Calculated properties

## antifluorite lithium selenide, ε_biax = +1% in the (111) plane
PBEsol results
strain energy: 0.705 meV/atom
average in-plane stress (σ_xx + σ_yy)/2 (tensile > 0): 0.784 GPa

## MgGeN2 [R3m], +1.5% biaxial strain in the (0001) plane
PBE results
strain energy: 5.092 meV/atom
average in-plane stress (σ_xx + σ_yy)/2 (tensile > 0): 4.367 GPa

## niobium [Im-3m], -3% uniaxial deformation along [110]
EAM (force field) results
strain energy: 5.793 meV/atom
applied uniaxial stress (σ > 0 for tension): -3.625 GPa

## Li3Sb [Fm-3m], -1.6% uniaxial strain along [110]
PBE results
strain energy: 0.853 meV/atom
applied uniaxial stress (σ > 0 for tension): -0.969 GPa

## α-germanium telluride [R3m], ε_biax = +1.2% in the (0001) plane
r²SCAN results
strain energy: 2.182 meV/atom
average in-plane stress (σ_xx + σ_yy)/2 (tensile > 0): 1.104 GPa

## ordered TiPtGe0.5Si0.5 [P-4m2], [001], [110] shear strain component = +2.25%
PBEsol results
strain energy: 2.423 meV/atom
shear stress τ: 2.050 GPa

## ordered Sc0.5In0.5N [P3m1], -3% biaxial strain parallel to (0001), zero out-of-plane strain
PBEsol results
strain energy: 31.20 meV/atom
average in-plane stress (σ_xx + σ_yy)/2 (tensile > 0): -11.91 GPa

## ordered Sn0.5Ge0.25Si0.25 [P-4m2], [001] axis strained by +3%, remaining dimensions unchanged
LDA results
strain energy: 7.338 meV/atom
applied uniaxial stress (σ > 0 for tension): 2.904 GPa

## Al2GaN3 [I4/mmm], ε_biax = -2.25% in the (100) plane
PBE results
strain energy: 18.35 meV/atom
average in-plane stress (σ_xx + σ_yy)/2 (tensile > 0): -14.95 GPa

## diplatinum silicide [I4/mmm], [100], [001] shear strain component = +2.25%
SevenNet-l3i5 (machine-learned potential) results
remark: doubtful: this method may have relaxed the cell to another structure than the given one
strain energy: 0.720 meV/atom
shear stress τ: 0.655 GPa

## MgO [Fm-3m], +2.25% shear strain between [001] and [110]
rigid-ion Morse (force field) results
strain energy: 1.583 meV/atom
shear stress τ: 2.366 GPa

## GaAlSb2 [P-4m2], +1.5% biaxial strain in the (001) plane
LDA results
strain energy: 3.474 meV/atom
average in-plane stress (σ_xx + σ_yy)/2 (tensile > 0): 1.294 GPa

## AlBP2 [P3m1], +1.5% uniaxial deformation along [1-100]
PET-OMat-S (machine-learned potential) results
strain energy: 1.922 meV/atom
applied uniaxial stress (σ > 0 for tension): 2.466 GPa

## ordered Sc0.5Al0.5N [P-4m2], ε_biax = -1.6% in the (001) plane
r2SCAN+rVV10 results
strain energy: 4.021 meV/atom
average in-plane stress (σ_xx + σ_yy)/2 (tensile > 0): -3.359 GPa

## SnSi5 [I-4m2], ε_biax = -3% in the (001) plane
LDA results
strain energy: 19.26 meV/atom
average in-plane stress (σ_xx + σ_yy)/2 (tensile > 0): -4.826 GPa

## cubic gallium phosphide, ε_biax = -1% in the (111) plane
PBE+D3(BJ) results
strain energy: 2.574 meV/atom
average in-plane stress (σ_xx + σ_yy)/2 (tensile > 0): -2.071 GPa

## alpha-aluminum, -2% uniaxial deformation along [001]
PET-OMAD-S (machine-learned potential) results
strain energy: 1.742 meV/atom
applied uniaxial stress (σ > 0 for tension): -1.706 GPa

## wurtzite gallium nitride, -3% biaxial strain parallel to (0001), zero out-of-plane strain
SCAN results
strain energy: 34.26 meV/atom
average in-plane stress (σ_xx + σ_yy)/2 (tensile > 0): -17.30 GPa

## wurtzite zinc telluride [P6_3mc], ε_biax = -2.4% in the (0001) plane
Stillinger-Weber (force field) results
strain energy: 9.264 meV/atom
average in-plane stress (σ_xx + σ_yy)/2 (tensile > 0): -2.341 GPa

## AuLaGe [P6_3mc], ε_biax = +1.5% in the (0001) plane
r2SCAN+SOC results
strain energy: 5.266 meV/atom
average in-plane stress (σ_xx + σ_yy)/2 (tensile > 0): 2.394 GPa

## zinc-blende InP [F-43m], -1% uniaxial strain along [111]
PBE+D3(BJ) results
strain energy: 0.877 meV/atom
applied uniaxial stress (σ > 0 for tension): -1.059 GPa

## galena (lead sulfide), +3% biaxial strain parallel to (111), zero out-of-plane strain
PET-MAD-S 1.6 (machine-learned potential) results
strain energy: 17.37 meV/atom
average in-plane stress (σ_xx + σ_yy)/2 (tensile > 0): 3.287 GPa

## calcium magnesium nitride [P-3m1], -2.4% biaxial strain parallel to (0001), zero out-of-plane strain
PBEsol results
strain energy: 14.51 meV/atom
average in-plane stress (σ_xx + σ_yy)/2 (tensile > 0): -7.788 GPa

## Ga3Ni2 [P-3m1], ε_biax = +1% in the (0001) plane
r²SCAN results
remark: doubtful
strain energy: 2.529 meV/atom

## rock-salt BaSe [Fm-3m], -1% biaxial strain in the (001) plane
PBE results
strain energy: 2.152 meV/atom
average in-plane stress (σ_xx + σ_yy)/2 (tensile > 0): -0.937 GPa

## cubic boron arsenide, +1.2% uniaxial deformation along [111]
LDA results
strain energy: 1.987 meV/atom
applied uniaxial stress (σ > 0 for tension): 4.019 GPa

## InAlSb2 [P-4m2], -1.5% biaxial strain in the (001) plane
LDA results
strain energy: 3.328 meV/atom
average in-plane stress (σ_xx + σ_yy)/2 (tensile > 0): -1.159 GPa

## hexagonal diamond silicon, ε_biax = +1% in the (0001) plane
SCC-DFTB (tight binding) results
strain energy: 2.821 meV/atom
average in-plane stress (σ_xx + σ_yy)/2 (tensile > 0): 2.189 GPa

## wurtzite indium nitride, ε_biax = -1.2% in the (0001) plane
GFN1-xTB (tight binding) results
strain energy: 2.096 meV/atom
average in-plane stress (σ_xx + σ_yy)/2 (tensile > 0): -1.633 GPa

## zinc-blende gallium arsenide, [110], [001] shear strain component = +0.75%
PET-OMat-S+D3(BJ) (machine-learned potential) results
strain energy: 0.243 meV/atom
shear stress τ: 0.416 GPa

## germanium carbide [R-3m], ε_biax = -1.2% in the (0001) plane
GFN1-xTB (tight binding) results
strain energy: 4.052 meV/atom
average in-plane stress (σ_xx + σ_yy)/2 (tensile > 0): -4.287 GPa

## ordered Mg0.5Zn0.5Se [R-3m], [11-20], [0001] shear strain component = +3.38%
PBEsol results
strain energy: 2.261 meV/atom
shear stress τ: 1.106 GPa